Calculated properties

At the r2SCAN level, Co₂LaPt₃ (space group Cmmm) shows an atomic volume of 17.4 Å^3/atom.

According to LAK, ZrRu2SiGe (space group I4mm) has an atomic volume of 16.5 Å^3/atom.